Simulation summary

Q: What does DFT-HSE06 give for As substituting for Si (site 2 of 2) in YSi3 [I4/mmm] (1 in 24)?
A: The density of states within about 0.4 eV of the Fermi energy is 0.308 states/eV per atom.

Task: estimate the r2SCAN+D3(BJ)-ATM result for the Cu5In(10-10) surface [P-62m, #189] (7.9 Å film).
Answer: density of states within about 0.2 eV of the Fermi energy 0.350 states/eV per atom